Computed values

Crystal, Symmetry, Case, Functional, Remark, Result
a-InGaZnO4, -, "O atom (bonded to 2 In, 1 Ga and 1 Zn; 2.58 Å from the defect) at an O vacancy (charge +2; the missing O was bonded to 1 In, 2 Ga and 1 Zn; nearest metals Ga at 2.3 Å, In at 2.4 Å, Ga at 2.5 Å, Ga at 2.8 Å and Zn at 2.9 Å)", HSE06 on r2SCAN geometries, such values missed their lab check; a learned potential made the glass, quadrupole coupling C_Q of ¹⁷O 5.21 MHz
aluminum phosphide (AlP), F-43m, "Shockley partial of 90° character, Burgers vector 1/6⟨112⟩, line along ⟨110⟩, glide plane (111), core structure: glide set, with the single-period reconstruction, dipole array with cores 19 Å apart", dielectric-dependent r2SCAN hybrid on r2SCAN geometries, "the same calculation in HSE06 missed its lab check; the cell has little or no gap, so it may not be converged", "highest filled level above the bulk valence band (over both cores, with a bulk gap of 2.58 eV) 1.27 eV; lowest empty level above the bulk valence band (over both cores, with a bulk gap of 2.58 eV) 1.80 eV"
N_O defect in a-In-Ga-Zn-O with a cation ratio of In:Ga:Zn = 10:1:1, -, "at an O site originally bonded to In at 2.15 Å, In at 2.15 Å, In at 2.21 Å, In at 2.21 Å, Fermi level at the conduction band minimum, against ½N2 and ½O2", hybrid DFT (HSE06), "a learned potential made the glass; not checked against measurements, and a related check on crystals missed; a single hole may be bound too weakly; one site in one model", formation energy (charge 0) 4.97 eV
a-Ga2O3, -, "O atom (neighbours Ga at 1.80 Å (which has 4 O), Ga at 1.87 Å (3 O), Ga at 2.23 Å (5 O); 2.91 Å from the defect) at an O vacancy (charge +1; the missing O was bonded to 3 Ga; nearest metals Ga at 1.9 Å, Ga at 2.2 Å, Ga at 2.3 Å, Ga at 3.3 Å and Ga at 3.4 Å)", LAK on r2SCAN geometries, not checked against measurements; a learned potential made the glass; this form is never the stable one in HSE06, isotropic ¹⁷O hyperfine coupling -54.4 MHz; principal ¹⁷O hyperfine value (smallest in size) -37.3 MHz; principal ¹⁷O hyperfine value (middle in size) -37.5 MHz; principal ¹⁷O hyperfine value (largest in size) -88.5 MHz
a-In-Ga-O (cation ratio In:Ga = 1:1), -, "In atom (neighbours O at 2.00, 2.05 and 2.14 Å; H at 1.71 Å; nearest metal In at 3.19 Å; 1.71 Å from the defect) at interstitial H (charge -1; as H on metal; nearest metals In at 1.7 Å, In at 2.0 Å, Ga at 3.2 Å, Ga at 3.5 Å and In at 3.5 Å)", LAK ΔSCF on r2SCAN geometries, "not checked against measurements; a learned potential made the glass; usually not the lowest form at this charge; includes a lasting rearrangement of the glass; without the cell's charged background, about 0.2 eV higher per unit of positive charge", core-level In 3d binding-energy shift (relative to its element's mean in the defect-free film) -0.07 eV
neutral He atom interacting with a neutral Cd atom in vacuum, -, "lowest electronic state found, head-on collision, by centre-of-mass energy", scalar-relativistic r2SCAN, not checked against measurements, distance of closest approach (at 1000 eV) 0.2785 Å; distance of closest approach (at 3000 eV) 0.157 Å
Zr5Sn3Si, P63/mcm, r2SCAN structure, DFT (r2SCAN), -, ballistic conductance per area (across the (0001) plane) 0.422 ×10¹⁵ S/m²; ballistic conductance per area (across the (10-10) plane) 0.235 ×10¹⁵ S/m²; ballistic conductance per area (across the (11-20) plane) 0.241 ×10¹⁵ S/m²; ballistic conductance per area (across the (10-11) plane) 0.379 ×10¹⁵ S/m²
polar orthorhombic (Pca21) HfO2 with Ba on 3.12% of the cation sites and compensating vacancies on 1.56% of the O sites, -, "clamped to the polar phase's (001) plane at 0% biaxial strain, in its own lowest orientation, one quasi-random Hf31BaO63 cell", r2SCAN+rVV10, -, effective coordination number of Ba 6.9; mean bond length of Ba 2.589 Å; effective coordination number of Hf 6.7; mean bond length of Hf 2.129 Å; effective coordination number of O 3.3; mean bond length of O 2.129 Å
amorphous Al2O3 with 7.2 OH/nm², -, "bis(tert-butylimido)bis(dimethylamido)molybdenum adsorbed on a full inhibitor layer of (dimethylamino)trimethylsilane (bound by SiMe3(NMe2) + H* → SiC3H9* + C2H7N; 2.7 per nm²), less one molecule per cell,, 1.11 nm² cell, gas at 10 Pa", transition-state theory on HSE06-D3(BJ)//r2SCAN+rVV10, not checked against measurements; crowded by its periodic images; one patch of a glass that a learned potential made; the slab has a lower form; with estimated vibrations, "log10 of the equilibrium fractional coverage by the intact molecule, ignoring reactions (250 °C) -4.9"
amorphous SiC:H dielectric whose H atomic fraction is 42% (represented by Si40C44H60), -, "reaction Si-CH3 + NH3 → Si-NH2 + CH4 of one molecule with one Si-CH3 bond, at one 1.89 Å bond picked as typical, with the attacked Si bonded to 4 C, and the leaving C to 3 H and 1 Si at angles of 104°, 109° and 122° to the bond, in the product", r2SCAN+rVV10, the glass is a bond-switching model, distance from the attacked Si to the molecule's N 1.73 Å
"the aqueous conversion of [Ga(C2H3O2)(H2O)5]²⁺ (octahedral, singlet, ligand bound by 1 carboxyl O) to [Ga(C2H3O2)(H2O)4]²⁺ (octahedral, singlet, ligand bound by 2 carboxyl O)", -, "balanced by liquid water; ligand, in any protonation state: acetate", PBE0-D3(BJ)/SMD//B3LYP-D4 with no outer waters, not checked against measurements, standard Gibbs energy change at 25 °C 16.5 kJ/mol
diamond cubic silicon, Fd-3m, "Y in an interstitial position (Y(i)), charge +1, spin 1, about C3v symmetry, nucleus: Si with 4 Si at 2.35 to 2.36 Å, 5.99 Å from the atom with the most spin, mean of 3 alike", PBEsol on HSE06 geometries, the ground state is unsure, net spin on the atom (in its Voronoi cell) 0.008 electrons
"MgCp2 adsorbed on hydroxylated monoclinic ZrO2(-111), with 4.5 bridging OH per nm²", -, "coverage 0.75 per nm², intact", r2SCAN+rVV10, "partly dissociated, with a bond stretched by over 18%; a bond of the surface opens", deformation energy of the surface 0.84 eV; deformation energy of the adsorbate 2.06 eV; interaction energy of the deformed adsorbate and surface -4.57 eV; nonlocal dispersion term of the adsorption energy -0.65 eV
pristine Mo(110), -, "reaction InMe3 → InMe2* + Me* (InMe3 = trimethylindium) at a full inhibitor layer of aniline (bound by aniline → C6H6N* + ½ H2; 2.6 per nm²), 1.54 nm² cell", r2SCAN+rVV10, not checked against measurements; an unconfirmed saddle, transition-state energy (relative to the separated reactants) 1.06 eV; activation barrier (from the adsorbed state) 1.87 eV
ZrF4 adsorbed on α-cristobalite SiO2(101) with 4.9 single silanols per nm², -, "coverage 0.61 per nm², intact", RPBE-D3//r2SCAN+rVV10, the same calculation in r2SCAN+rVV10 missed its lab check, adsorption energy (negative if bound) -1.00 eV
a (001) superlattice of rutile TiO2 and ZrO2, -, "2 and 2 cation planes in turn, stress-free, space group I-4, the ideal rutile cell's axes a ≤ b", PBEsol on r2SCAN+rVV10 geometries, not checked against measurements, mean Born effective charge of O along a -2.91 e; mean Born effective charge of O along b -2.91 e; mean Born effective charge of O along c -3.44 e
germanium (Ge), Fd-3m, "in shear on (111) along [-1-12], other stresses relaxed", RPBE, -, true shear stress (at 1.4% shear strain) 0.52 GPa; true shear stress (at 3.5% shear strain) 1.35 GPa; true shear stress (at 7% shear strain) 2.77 GPa; true shear stress (at 10.5% shear strain) 4.08 GPa; true shear stress (at 14% shear strain) 5.36 GPa; true shear stress (at 17.5% shear strain) 6.41 GPa
surface reaction CH3N(CH2)CH3_ads → N(CH3)2_ads + CH2_ads at the Al-terminated (001) surface of θ-CuAl2, -, -, r2SCAN+rVV10//rev-vdW-DF2, not checked against measurements, reaction energy (each species adsorbed separately) -1.21 eV
indium-doped wurtzite Ga0.75Sc0.25N (12.5% of cation sites), -, "stress-free, one quasi-random Ga30Sc12In6N48 cell, single domain", DFT (r2SCAN), not checked against measurements, elastic constant C11 282 GPa; elastic constant C12 133 GPa; elastic constant C13 115 GPa; elastic constant C33 253 GPa; elastic constant C44 75 GPa
the gas-phase reaction CH3NC(CH3)NCH2 → CH3C(N)NCH2 + CH3, -, -, PBE0-D3(BJ), not checked against measurements, reaction enthalpy at 298 K 311.0 kJ/mol; reaction entropy at 298 K and 1 bar 162 J/(mol K)
extra Mo atom in H-free amorphous silicon oxycarbide with 9% C, -, "charge 0, mean over cells", DFT (r2SCAN), the glass is a bond-switching model, Bader charge of Mo (at the start of migration) 1.08 e; net spin moment (at the start of migration) 4 μB; distance from Mo to its nearest atom (at the start of migration) 2.04 Å; strain energy of the glass (at the start of migration) 4.12 eV
amorphous Ta2O5 with 4.7 OH per nm², -, "reaction HfI4 → HfI3* + I*, 1.27 nm² cell, gas at 10 Pa", transition-state theory on r2SCAN+rVV10, this method missed its lab check on sticking probabilities; a lower path may exist; includes a surface proton's move; one patch of a glass that a learned potential made; the saddle covers only part of the step; the slab has a lower form; with estimated vibrations, log10 of the prefactor of the reaction from the adsorbed state in s⁻¹ (250 °C) 11.7; log10 of the rate constant of the reaction from the adsorbed state in s⁻¹ (250 °C) 3.7
gas-phase dissociative electron attachment e⁻ + AlMe(NHtBu) → Al(NHtBu) + CH3⁻, -, -, PBE0-D3(BJ)//ωB97X-D3(BJ), not checked against measurements, thermochemical threshold energy at 0 K 1.84 eV
the gas-phase ion-pair formation e⁻ + Ge(OH)2 → Ge(OH)⁺ + OH⁻ + e⁻, -, -, PBE0-D3(BJ)//ωB97X-D3(BJ), not checked against measurements, thermochemical threshold energy at 0 K 9.74 eV
"ferroelectric orthorhombic phase of HfO2 with 75% Zr on cation sites, the dopants filling neighbouring cation layers perpendicular to [100] one after another", -, "stress-free, Zr24Hf8O64 cell, uniform polarization reversal with oxygen crossing the cation planes, through Pbcm", DFT (r2SCAN), not checked against measurements, "switching barrier 151.8 meV per formula unit; energy of the reversed state relative to the start, with the dopants left in place 0.0 meV per formula unit; spontaneous polarization (half the charge switched along c) 68.0 μC/cm²"
pre-reactive complex of the abstraction RhCl(PF3)2 + H → Rh(PF3)2 + HCl in the gas phase, -, doublet, ωB97M-V//ωB97X-D3(BJ), not checked against measurements, enthalpy at 298 K relative to the separated reactants -179.7 kJ/mol
amorphous In-Zn oxide (In:Zn = 1:3), -, "H atom (of a hydroxyl; nearest O at 1.030 and 1.49 Å; its O has Zn at 1.95 Å (which has 4 O), Zn at 1.98 Å (4 O), In at 2.28 Å (4 O)) at interstitial H (charge -1; as a hydroxyl; nearest metals Zn at 2.3 Å, Zn at 2.3 Å, Zn at 2.4 Å, Zn at 2.5 Å and Zn at 2.7 Å)", LAK on r2SCAN geometries, "such values missed their lab check, which had only other elements; a learned potential made the glass; it may ionize in a larger cell; metals trap two of the electrons, and in HSE06 such forms are almost never as stable as charge +1; includes a lasting rearrangement of the glass", quadrupole coupling C_Q of ²H 0.127 MHz; field-gradient asymmetry η 0.11
elementary step cyclo[CH2CH2CHCHCH]* → CpH* + H* over Co(0001), -, -, r2SCAN+rVV10//rev-vdW-DF2, not checked against measurements, reaction energy (each species adsorbed separately) -0.43 eV
"slab model of the orthorhombic Pca21 HfO2 (010) surface (free-standing, 6 cation layers)", -, "polar axis c, at +3% biaxial strain, bare", r2SCAN+rVV10, not checked against measurements; it may have no barrier to the lower form; only metastable, "mean cation Bader charge in cation layer 1 (counted from the surface, mean of both faces) 2.57 e; mean cation Bader charge in cation layer 2 (counted from the surface, mean of both faces) 2.65 e; mean cation Bader charge in cation layer 3 (counted from the surface, mean of both faces) 2.67 e"
Pt5TlP, P4/mmm, r2SCAN structure, HSE06 + Boltzmann transport with a constant relaxation time, the same calculation in r2SCAN missed its lab check on Hall coefficients for a constant mean free path; a component's sign depends on the scattering that is assumed, ordinary weak-field Hall coefficient at 295 K (negative if electron-like) (field along a) 5.66 ×10⁻¹⁰ m³/C; ordinary weak-field Hall coefficient at 295 K (negative if electron-like) (field along c) 10.3 ×10⁻¹⁰ m³/C; ordinary weak-field Hall coefficient at 295 K (negative if electron-like) (averaged over directions) 7.19 ×10⁻¹⁰ m³/C
Al, Fm-3m, Mo on Al's site at the intrinsic stacking fault on (111), r2SCAN (VASP), this method missed its lab check; the reference site may not be converged; no larger than its uncertainty, change in the fault energy per 1% of sites (estimated for a dilute random solution) -1.9 mJ/m²
gas-phase DI channel e⁻ + InF2(NH2) → 2e⁻ + InF(NH2)⁺ + F, -, -, B2GP-PLYP-D3(BJ)//ωB97X-D3(BJ), not checked against measurements, thermochemical threshold energy at 0 K 12.34 eV